Simulation summary

YLuZr6Cu4 (I4mm) by MACE-MPA-0 (machine-learned potential) -> Voigt–Reuss–Hill shear modulus 41.09 GPa, isotropic Young's modulus in the Voigt–Reuss–Hill (VRH) scheme 106.2 GPa, C11 136.1 GPa, C12 58.06 GPa, C13 67.95 GPa, C33 107.3 GPa
Cd4GeSiO8 (P2/m), +0.8% biaxial strain in the (010) plane by LDA -> hole effective mass (harmonic mean over directions) 1.951 m_0